{"compound": "monoclinic BiSb3Se3Te3", "space_group": "Pm, monoclinic", "system": "ultrathin sheet, number of layers: 3", "method": "HSE06@PBE", "remark": "doubtful", "electron affinity (EA) [eV]": 4.18}